Calculated properties

[DFT-HSE06] Si-I, C(i) center, zero net charge (remark: rough, as its electronic state depends on the k-points; rough, as an atom is too loosely held to be harmonic): stretching force constant between C and Si (the nearest Si) = 25.0 eV/Å², stretching force constant between C and Si (the 2nd to 3rd nearest Si) = 16.1 eV/Å²